DFT results

Calculations on rhombohedral In5P4As [R3m] (+2.25% shear strain between [0001] and [1-100]) with DFT-PBEsol (remark: doubtful: the gap is so narrow that the bands may be inverted) yield a hole mass (harmonic mean over directions) of 0.070 m_e.
With DFT-PBE, we obtain for cubic Cs2PbGeI6 [Fm-3m] a hole mass (harmonic mean over directions) of 0.077 m_e.
With DFT-PBE, we obtain for monoclinic Pb2O3 [P2_1/c] (+3.6% uniaxial strain along [100], other dimensions held) a hole mass (harmonic mean over directions) of 2.436 m_e, an energy relative to the unstrained cell of 8.599 meV/atom and a uniaxial stress, positive in tension of 4.413 GPa.
Calculations on perovskite KTaO3 (-3% biaxial strain in the (001) plane) with DFT-PBEsol (remark: doubtful) yield a hole mass (harmonic mean over directions) of 1.411 m_e.
With DFT-PBE, we obtain for orthorhombic BiPb2TaO6 [Amm2] a hole mass (harmonic mean over directions) of 0.687 m_e.
With DFT-PBE, we obtain for orthorhombic Li3PO4 [Pmn2_1] (on the lattice of Li3VO4) a hole mass (harmonic mean over directions) of 3.515 m_e.
Calculations on cubic SnZrO3 [Pm-3m] (on the lattice of PbZrO3) with SCAN yield a hole mass (harmonic mean over directions) of 0.416 m_e, a shear modulus (Hill average) of 79.10 GPa, a Young's modulus (Hill average) of 205.3 GPa, an elastic constant C11 of 325.1 GPa and an elastic constant C12 of 91.28 GPa.
Calculations on monoclinic Ge4SSe2Te [Pm] (+2% biaxial strain in the (001) plane) with DFT (LDA) yield a hole mass (harmonic mean over directions) of 0.836 m_e.